Computed values

| Formula | Space group | Method | Result |
|---|---|---|---|
| CuSrF$_5$ | C2/c | r²SCAN | strontium electric field gradient (V$_{zz}$) 2.11 ×10²¹ V/m²; asymmetry parameter of the electric field gradient at Sr 0.90; abs(C$_Q$) for Sr 15.5 MHz; Sr NQR frequency ν$_{NQR}$ (highest line) 2.41 MHz; copper electric field gradient (V$_{zz}$) 8.37 ×10²¹ V/m²; asymmetry parameter of the electric field gradient at Cu 0.86 |
| CrScTeO$_6$ | P-31c | r²SCAN with spin–orbit coupling | magnetic anisotropy energy density 0.095 MJ/m³; MCA energy 0.060 meV per magnetic atom |
| C$_{10}$H$_{10}$Cu$_3$N$_4$O$_{12}$ | P2$_1$/c | r²SCAN+rVV10 | in-plane hole mass 16 m0; hole density-of-states effective mass 7.5 m0; effective valence band density of states (300 K) 5.2e+20 cm^-3; separation of the two highest valence bands in the VBM spin channel 0.00 eV; energy distance to the opposite-spin VBM 0.18 eV |
| Ru$_3$(CO)$_6$Cl$_6$·8H$_2$O | P-1 | r²SCAN+rVV10 shifted to the HSE06 gap | theoretical energy difference ΔE (absorption onset minus band gap) 0.05 eV; direct-transition absorption onset at α = 10 × 10⁴ cm⁻¹ 5.39 eV; 589 nm absorption coefficient due to k-conserving transitions 0.00 per μm; ideal solar cell efficiency η (thickness L = 0.5 μm, direct absorption) 8.1 % |